{"compound": "TmAl3(BO3)4", "space_group": "R32", "method": "r2SCAN shifted to the HSE06 gap", "remark": "4f levels left out", "onset of direct absorption at 1 per μm [eV]": 7.71, "computed onset above band gap [eV]": 0.08, "onset of direct absorption at 10 per μm [eV]": 8.35, "direct absorption at 589 nm [per μm]": 0.00, "efficiency of an ideal solar cell 0.5 μm thick by direct absorption [%]": 0.0}
{"compound": "potassium tetrafluoroindate", "space_group": "Pnma, #62", "method": "DFT-r2SCAN", "mean electron effective mass [electron masses]": 0.64}